Simulation summary

r²SCAN+SOC predicts that TaMoPt2 [Pmm2] (in the unit cell of WMoPt2) has an average DOS within approximately ±0.2 eV of the Fermi level of 0.422 states/eV per atom and a mean carrier speed at the Fermi energy of 5.554 10⁵ m/s.